Simulation summary

Task: estimate the r2SCAN result for Sc3Pt2Sn3 in #193.
Answer: mean atomic volume 20.3 Å3/atom

Q: What does r2SCAN give for Yb3Ag4 in #148?
A: The mean atomic volume is 23.3 Å3/atom.